DFT results

HSE gives InAuO2 in P63/mmc a theoretical E_gap of 1.1 eV.
r²SCAN predicts that Ga2Al5As2Sb5 in R3m (ε_[0001] = -1.2%, uniaxial) has a theoretical E_gap of 0.7 eV.
HSE predicts that Ag3BiTe4 in C2/m has a theoretical E_gap of 0.0 eV.
r²SCAN predicts that In2Al2P3N in Pmm2 has a theoretical E_gap of 0.9 eV.